According to r2SCAN meta-GGA, SrCoAl6 (P4/mmm) has a permittivity at 633 nm (ε1) of 6.8 and a permittivity at 633 nm (ε2) of 20.
At the r2SCAN meta-GGA level, Sr2Pt4In3 (Cmce) shows a permittivity at 633 nm (ε1) of -7.2 and a permittivity at 633 nm (ε2) of 13.
According to r2SCAN meta-GGA, ScRh2Ge (P4/mmm) has a permittivity at 633 nm (ε1) of 8.4 and a permittivity at 633 nm (ε2) of 20.
At the r2SCAN meta-GGA level, Y3ZrP4 (Cmmm) shows a permittivity at 633 nm (ε1) of 9.6 and a permittivity at 633 nm (ε2) of 8.4.